First-principles data

| Formula | Symmetry | Case | Functional | Ionisation energy [eV] |
|---|---|---|---|---|
| cubic Ra2Si(111) surface | Fm-3m | slab thickness = 9.3 Å | HSE06 | 2.11 |
| orthorhombic GaIn2Sb3(010) surface | Imm2 | slab thickness = 20.3 Å | PBEsol | 4.43 |
| tetragonal ordered Cd0.6Zn0.4Se0.2Te0.8(100) surface | I-4m2 | slab thickness = 8.8 Å | HSE06 | 5.72 |
| NaAg2AsO4 | I-42m | (100) surface, 4.9 Å film | HISS | 6.38 |
| tetragonal ordered Sc0.2In0.8N(100) surface | I4/m | slab thickness = 10.9 Å | r2SCAN | 4.39 |
| rhombohedral ordered Hg0.2Zn0.8S0.2Te0.8(11-20) surface | R3m | slab thickness = 6.4 Å | r2SCAN+rVV10 | 5.52 |
| rhombohedral lutetium(III) oxide (Lu2O3) | R-3c | (10-11) face, slab thickness = 9.2 Å | r2SCAN | 5.23 |
| Ga2TeS | - | sheet | HSE12s | 6.06 |
| monoclinic ordered HgS0.6Se0.4(100) surface | C2 | slab thickness = 9.5 Å | WC | 5.57 |
| SiSn | P-3m1 | (10-10) surface, 11.0 Å film, hydrogen-capped | LDA | 4.54 |
| monoclinic ordered Mg0.25Zn0.75S(010) surface | Cm | slab thickness = 9.6 Å | SG4 | 6.03 |
| K3LaBr6 | R-3 | (11-20) surface, 12.4 Å film | PBEsol | 6.16 |
| hexagonal ScYCTe(11-20) surface | P63mc | slab thickness = 5.5 Å | PBEsol | 4.01 |
| rhombohedral BiAlS2(11-20) surface | R-3m | slab thickness = 7.0 Å | HSE06 | 4.85 |
| trigonal Y2SSeH2(11-20) surface | P-3m1 | slab thickness = 7.5 Å | optB88-vdW | 5.41 |
| Na2CN2 | C2/m | (100) surface, 9.5 Å film | r2SCAN+D3(BJ) | 4.32 |